First-principles data

DFT (r2SCAN) gives Nb3S4 (P6_3/m) (remark: without LO-TO splitting) a top zone-centre optical mode of 405 cm-1.
r2SCAN+SOC gives conduction-band electrons in Ag2BaSiTe3S (Cm) (remark: The undoped crystal's own electrons and holes change the coefficient by 10 μV/K or more up to 10¹⁸ per cm³ at 900 K, and the second set's often at heavier doping and lower temperature too. Those values hang on the gap, and on giving electrons and holes the same relaxation time. r2SCAN usually makes a gap too narrow. HSE06 gives these bands a gap of 1.28 eV) a Seebeck coefficient at 600 K and a carrier concentration of 1e+18 cm⁻³ of -516 uV/K, a Seebeck coefficient at 600 K and a carrier concentration of 1e+19 cm⁻³ of -322 uV/K, a Seebeck coefficient at 600 K and a carrier concentration of 1e+20 cm⁻³ of -154 uV/K and a Seebeck coefficient at 600 K and a carrier concentration of 1e+21 cm⁻³ of -56 uV/K.